Formula	Space group	System	Theory	Optical constant n of the film at a wavelength of 248 nm	Film k at 248 nm
SrAg2SiSe4	I-42m, no. 121	gap: HSE06, wavelength: 248, period: 100, width: 30, height: 150	r2SCAN with the gap of HSE06, with independent particles	2.79	1.42
lead titanium oxide Pb6TiO8	P2_1/c, no. 14	gap: HSE06, wavelength: 248, period: 100, width: 30, height: 150	r2SCAN with the gap of HSE06, with independent particles	2.75	1.71
tungsten trioxide (WO3)	R-3c, no. 167	gap: G0W0, wavelength: 248, period: 100, width: 30, height: 150	r2SCAN with the gap of G0W0 from r2SCAN, with independent particles	2.38	1.55
lithium lead lutetium telluride Li3Pb2Lu3Te8	R-3m, no. 166	gap: G0W0, wavelength: 248, period: 100, width: 30, height: 150	r2SCAN+rVV10 with the gap of G0W0 from r2SCAN, with independent particles	2.59	1.90
Sc2TaC2N	P-3m1	gap: HSE06, wavelength: 248, period: 100, width: 30, height: 150	r2SCAN, with independent particles	2.82	1.72
LiBa2SrGaP2H2S	Pmm2	gap: HSE06, wavelength: 248, period: 100, width: 30, height: 150	r2SCAN with the gap of HSE06, with independent particles	2.66	1.78
bismuth cobalt oxide Bi3Co3O11	Pn-3, no. 201	gap: HSE06, wavelength: 248, period: 100, width: 30, height: 150	r2SCAN, with independent particles	2.17	1.49